Sc2YInAl2N6 in P1, neutral Sc vacancy (site 2 of 2), 36-atom cell, from the pure elements by PET-OMat-S (machine-learned potential) → E_form 9.0 eV
ordered InP0.5As0.5 in P-4m2, neutral antisite arsenic on the phosphorus sublattice (AsP), 32-atom simulation cell, with respect to the elemental phases by revPBE+D3(BJ) (remark: doubtful: it includes the strain energy of another functional's geometry) → E_form 0.1 eV
SnO2 in Cmmm, neutral vacant tin site (VSn) (site 2 of 2), biaxially strained by -2.4% in the (110) plane, supercell of 24 atoms, oxygen-rich by PBE (remark: doubtful) → E_form 6.8 eV
Al3AsSb2 in Cm, neutral antisite antimony on the aluminum sublattice (SbAl) (next to 1 As and 3 Sb), 30-atom simulation cell, with respect to the elemental phases by r²SCAN (remark: doubtful: it includes the strain energy of another functional's geometry) → E_form 2.3 eV
ordered Sn0.2Si0.8C in Cm, neutral vacant carbon site (VC) (site 3 of 5), 30-atom simulation cell, with respect to the elemental phases by PET-OMat-S (machine-learned potential) → E_form 3.7 eV
ordered ZnSe0.5Te0.25S0.25 in I-42m, neutral antisite selenium on the sulfur sublattice (SeS), 32-atom simulation cell, with respect to the elemental phases by PET-OMat-S (machine-learned potential) → E_form 0.2 eV
RuO2 in Pa-3, neutral O vacancy, 24-atom cell, O-rich by PBE (remark: doubtful: it includes the strain energy of another functional's geometry) → E_form 3.8 eV
willemite-II Si3N4, neutral vacant nitrogen site (VN), N-rich limit, 28-atom supercell by PBEsol+D3 (remark: doubtful: it includes the strain energy of another functional's geometry) → E_form 5.8 eV
SrTaNO2 in C2/m, neutral vacant oxygen site (VO) (site 4 of 4), 40-atom simulation cell, with respect to the elemental phases by PBEsol → E_form 5.8 eV
Cu2ZnSnS4 in I-42m, neutral Sn vacancy, 32-atom cell, from the pure elements by PW91 (remark: doubtful: it includes the strain energy of another functional's geometry) → E_form 3.0 eV
MgZn2O3 in C2/m, neutral vacant zinc site (VZn) (site 2 of 2), 24-atom simulation cell, with respect to the elemental phases by LDA (remark: doubtful: it includes the strain energy of another functional's geometry) → E_form 4.6 eV
ordered TaAs0.5P0.5 in Imm2, neutral antisite arsenic on the tantalum sublattice (AsTa) (next to 2 As and 4 P), 36-atom simulation cell, with respect to the elemental phases by r2SCAN+SOC (remark: doubtful: it includes the strain energy of another functional's geometry) → E_form 4.1 eV